First-principles data

crystal & space group & case & theory & computed band-gap energy [eV] \\
\hline
FeTeCl$_7$ & P1, No. 1 & at 8 GPa & r2SCAN+D3(BJ) & 1.3 \\